Compound & Space group & Case & Method & E$_{vac}$ − E$_{CBM}$ [eV] \\
\hline
Ga$_{3}$B$_{2}$P$_{3}$Sb$_{2}$(11$\bar{2}$0) surface & R3m, rhombohedral & 5.6 Å film & DFT (r2SCAN) & 4.66 \\
HfSn$_{2}$PtSe$_{8}$ & - & 2D sheet & DFT (r2SCAN) & 4.91 \\
Al$_{2}$BAs$_{3}$(010) surface & Imm2, orthorhombic & 11.4 Å film & DFT-LDA & 4.05 \\
gamma-palladium dichloride & P2$_{1}$/c, monoclinic & 2D sheet, 4 layers & rev-vdW-DF2 & 5.96 \\
InTaO$_{3}$(110) surface & C2/m, monoclinic & 12.5 Å film & MS1 & 3.68 \\
W2S3Te & P2/m & sheet, 2 layers & TASK & 4.15 \\
Na3BiO4 & P2/c & (010) surface, 13.4 Å film & r²SCAN+D3(BJ) & 3.53 \\
Sr2BiI & - & (11-20) film, about 10 Å thick (on the ordered crystal's own axes), with P for the outermost Bi & DFT (r2SCAN) & 1.90 \\